First-principles data

## rutile TiO2 with 1 Ce for Ti in 16 formula units, stress-free, space group Fmm2, the ideal rutile cell's axes a ≤ b
DFT-LDA results
remark: not checked against measurements; the rutile cell can't hold a distortion that may lower it; functionals disagree on how polar it is; the cell is polar, so this may be a frozen ferroelectric's response; its symmetry isn't settled; undoped rutile TiO2 comes out much too soft; includes local shifts around the defects
P_ion (formal charges): 3.6 μC/cm2

## anatase-type TiO2 containing 1 interstitial Li and 1 Ti-site Y for every 16 formula units, most favorable arrangement found, P1 symmetry, no external stress, a ≤ b in the ideal anatase frame
DFT-LDA results
remark: not checked against measurements; the cell is polar, so this may be a frozen ferroelectric's response; includes local shifts around the defects
P_ion (formal charges): 2.0 μC/cm2

## 8-formula-unit CaTiO3 perovskite supercell with 4 La substituted for Ca and 4 Sc for Ti, one special quasirandom structure, stress-free, space group P1, pseudo-cubic axes ordered a ≤ b ≤ c
r²SCAN+rVV10 results
remark: not checked against measurements; the perovskite cell's tilts and polarity may come from its cation order; the cell is polar, so this may be a frozen ferroelectric's response; includes local shifts around the defects
P_ion (formal charges): 4.9 μC/cm2

## perovskite SrZrO3 with 1 Nb for Zr and 1 N for O in 8 formula units, lowest arrangement found, stress-free, space group P1, pseudocubic axes a ≤ b ≤ c
r²SCAN+rVV10 results
remark: not checked against measurements; the cell is polar, so this may be a frozen ferroelectric's response; includes local shifts around the defects
P_ion (formal charges): 5.0 μC/cm2

## (K,Ta)-substituted perovskite BaTiO3 with 1 K_Ba and 1 Ta_Ti in a 8-f.u. cell, single SQS, zero stress, space group Cm, pseudocubic a ≤ b ≤ c
DFT (PBEsol) results
remark: not checked against measurements; the cell is polar, so this may be a frozen ferroelectric's response; includes local shifts around the defects
P_ion (formal charges): 20.3 μC/cm2

## perovskite-type SrZrO3 co-doped on the Sr sublattice with 1 La and 1 Li per 8 formula units, Pm-symmetry configuration, lowest in energy of those found, stress σ = 0, pseudocubic directions with c ≥ b ≥ a
r²SCAN+rVV10 results
remark: not checked against measurements; the cell is polar, so this may be a frozen ferroelectric's response; includes local shifts around the defects
P_ion (formal charges): 12.3 μC/cm2

## In-substituted perovskite SrZrO3 (1 In_Zr + 1 H_i per 8 f.u.), lowest-energy config. found, stress = 0, SG P1, pseudocubic a ≤ b ≤ c
r²SCAN+rVV10 results
remark: not checked against measurements; the cell is polar, so this may be a frozen ferroelectric's response; includes local shifts around the defects
P_ion (formal charges): 2.0 μC/cm2

## perovskite SrTiO3 with 4 Ca for Sr and 4 Zr for Ti in 8 formula units, one quasi-random cell, stress-free, space group P1, pseudocubic axes a ≤ b ≤ c
DFT (PBEsol) results
remark: not checked against measurements; the perovskite cell's tilts and polarity may come from its cation order; the cell is polar, so this may be a frozen ferroelectric's response; omits the quantum motion that keeps real SrTiO3 non-polar; includes local shifts around the defects
P_ion (formal charges): 7.4 μC/cm2

## perovskite-type SrTiO3 co-doped on the Sr sublattice with 1 Bi and 1 Na per 8 formula units, lowest-energy configuration found, zero stress, Pmm2, pseudocubic axes a ≤ b ≤ c
DFT-LDA results
remark: not checked against measurements; functionals give different space groups; the cell is polar, so this may be a frozen ferroelectric's response; omits the quantum motion that keeps real SrTiO3 non-polar; includes local shifts around the defects
P_ion (formal charges): 18.3 μC/cm2

## 8-formula-unit SrTiO3 perovskite supercell with 4 Ca substituted for Sr and 4 Hf for Ti, one special quasirandom structure, stress-free, space group P1, pseudo-cubic axes ordered a ≤ b ≤ c
DFT-LDA results
remark: not checked against measurements; the perovskite cell's tilts and polarity may come from its cation order; the cell is polar, so this may be a frozen ferroelectric's response; omits the quantum motion that keeps real SrTiO3 non-polar; includes local shifts around the defects
P_ion (formal charges): 7.0 μC/cm2

## perovskite BaTiO3 with 2 substitutional Na_Ba and 1 V_O in 8 formula units, Pm-symmetry configuration, lowest in energy of those found, stress σ = 0, pseudocubic directions with c ≥ b ≥ a
r²SCAN+rVV10 results
remark: not checked against measurements; the cell is polar, so this may be a frozen ferroelectric's response; includes local shifts around the defects
P_ion (formal charges): 24.7 μC/cm2

## anatase-phase TiO2/ZrO2 superlattice with (001) interfaces, (5/1) cation-plane superlattice, fully relaxed to zero stress, SG C2, a ≤ b in the undistorted anatase setting
r²SCAN+rVV10 results
remark: not checked against measurements; functionals disagree on whether it's polar; the cell is polar, so this may be a frozen ferroelectric's response
P_ion (formal charges): 1.6 μC/cm2

## KTaO3 (perovskite, 8 f.u. cell, 6 Nb in place of Ta), single SQS, zero stress, space group Cm, pseudocubic a ≤ b ≤ c
DFT-LDA results
remark: not checked against measurements; the cell is polar, so this may be a frozen ferroelectric's response; one mode may be slightly unstable; the soft mode is very sensitive to the pseudopotentials; includes local shifts around the defects
P_ion (formal charges): 15.1 μC/cm2

## TiO2:Mg (rutile, 1 Mg_Ti + 1 V_O in 8 f.u.), lowest-energy arrangement considered, (101) film with in-plane lattice parameters fixed to those of IrO2, SG P1, axes as in ideal rutile
r²SCAN+rVV10 results
remark: not checked against measurements; for one orientation of the dopants; the film keeps a shear from its dopants' order; undoped rutile TiO2 comes out much too soft; includes local shifts around the defects
P_ion (formal charges): 14.5 μC/cm2

## TiO2:La (rutile, 2 La_Ti + 1 V_O in 16 f.u.), lowest-energy arrangement identified, zero stress, space group P1, ideal rutile cell setting with a ≤ b
r²SCAN+rVV10 results
remark: not checked against measurements; the rutile cell is partly reconstructed; the rutile cell can't hold a distortion that may lower it; another form of the cell is lower in this method; the cell is polar, so this may be a frozen ferroelectric's response; undoped rutile TiO2 comes out much too soft; includes local shifts around the defects
P_ion (formal charges): 8.9 μC/cm2